Simulation summary

HSE06 on r2SCAN geometries (VASP) predicts that substitutional C on the Si site at the (5,3) triple Shockley stacking fault on the (0001) plane in CSi [P6_3mc, hexagonal] (4H polytype, Zhdanov numbers counted towards the Si face, charge 0, relative to its cubic site in the bulk) (remark: not checked against measurements) has a site energy at 0.9 Å from the fault center toward the anion face (cubic stacking) of 0.019 eV, an E_seg (hexagonal stacking, 1.6 Å from the fault midplane toward the cation face) of 0.037 eV and an E_seg (cubic stacking, 4.1 Å from the fault midplane toward the cation face) of -0.010 eV. PBEsol on rescaled r2SCAN geometries (VASP) gives Ge-site C at the (111) ISF in Ge [Fd-3m, cubic] (charge 0, relative to its site in the bulk) (remark: not checked against measurements) an E_seg (hexagonal stacking, 0.4 Å from the fault midplane) of 0.024 eV, an E_seg (hexagonal stacking, 2.9 Å from the fault midplane) of 0.050 eV and a site energy at 3.7 Å from the fault center (cubic stacking) of -0.009 eV. PBEsol on rescaled r2SCAN geometries (VASP) predicts that Si-site Sb at the (111) ISF in Si [Fd-3m, cubic] (charge +1, relative to its site in the bulk) (remark: not checked against measurements; may be wrong, to judge by measurements) has an E_seg (hexagonal stacking, 0.4 Å from the fault midplane) of -0.042 eV and an E_seg (hexagonal stacking, 2.8 Å from the fault midplane) of -0.037 eV. HSE06 on r2SCAN geometries (VASP) gives Ti on Ga's site at the extrinsic stacking fault on (111) in GaAs [F-43m] (charge +1, relative to its site in the bulk on the polar fault's lower-energy side) (remark: not checked against measurements; uncertain by about 0.005 eV from the potential step across the fault) a site energy at 1.2 Å from the fault center toward the anion face (cubic stacking) of -0.046 eV, an E_seg (hexagonal stacking, 2.0 Å from the fault midplane toward the cation face) of -0.058 eV and an E_site (hexagonal stacking, 4.5 Å from the fault midplane toward the anion face) of -0.064 eV. r2SCAN (VASP) predicts that Ge substituting for Ga at the (111) coherent twin boundary in GaP [F-43m, cubic] (a rotation twin, charge +1, relative to its site in the bulk on the polar fault's lower-energy side) (remark: not checked against measurements; uncertain by about 0.005 eV from the potential step across the fault) has an E_site (hexagonal stacking, 1.2 Å from the fault midplane toward the anion face) of 0.002 eV, an E_seg (cubic stacking, 2.0 Å from the fault midplane toward the cation face) of -0.005 eV, a site energy at 4.3 Å from the fault center toward the anion face (cubic stacking) of 0.002 eV, an E_seg (cubic stacking, 5.1 Å from the fault midplane toward the cation face) of 0.001 eV and a site energy at 7.5 Å from the fault center toward the anion face (cubic stacking) of 0.000 eV.